At the HSE06@PBE level, Cs₃Cl₂Br (space group P6̄m2, no. 187) (+1.6% [0001] uniaxial strain, lateral dimensions fixed) shows a calculated minimum direct energy gap of 5.615 eV.
At the r²SCAN level, KCrS₂O₈ (space group P3̄, no. 147) (remark: doubtful) shows a hole eff. mass (directional harmonic avg.) of 8.619 m_0.
At the AM05 level, RhCo₆Pd (space group P6̄m2, no. 187) shows a density of states within about 0.2 eV of the Fermi energy of 0.731 states/eV per atom, a spin polarization near the Fermi level of -47.40 % and a maximum local spin moment of 1.722 Bohr magnetons.
At the N12 level, Cd₃MnS₂Se₂ (space group R3̄m, no. 166) (remark: doubtful) shows a density of states within about 0.2 eV of the Fermi energy of 0.203 states/eV per atom.
At the HSE06+BSE level, ScAgS₂ (space group P3m1, no. 156) shows a refractive index at 589 nm including excitonic effects of 3.080.
According to r²SCAN, TiMo7 (space group Cmmm) has a V/N of 15.7 Å3/atom.
According to optB86b-vdW, Ca₂MnO₃Br (space group P4/nmm, no. 129) (remark: not the ground state) has a magnetic moment of 0.57 Bohr magnetons per atom.
According to r²SCAN, Tl4CdHgTe4 (space group P2/m) (remark: doubtful: it relaxed to a cell whose proportions differ from the given one's by over 8%) has a lowest optical-branch frequency at the BZ center (negative for an imaginary mode) of -25.60 cm-1, an E_onset (α = 10 μm⁻¹) of 1.844 eV, a R(589 nm) of 40.88 %, a n(589 nm) of 4.296, an imaginary refractive index (589 nm) of 1.010 and a n(193 nm) of 0.997.
At the MACE-MPA-0 (machine-learned potential) level, InBiSi₂O₇ (space group C2, no. 5) (remark: without LO-TO splitting) shows a top zone-centre optical mode of 1013 cm-1.
At the WC level, LiFeSe₂ (space group I4₁/amd, no. 141) shows a magnetic moment of 0.65 Bohr magnetons per atom.
According to TM, Pb₃Hg₂S₄Te (space group R3m, no. 160) (at a pressure of 6 GPa) has a density of states within about 0.2 eV of the Fermi energy of 0.066 states/eV per atom.
According to PET-OMat-S (machine-learned potential), Ta₂W₃TiC₆ (space group P4mm, no. 99) has a V/N of 10.7 Å3/atom.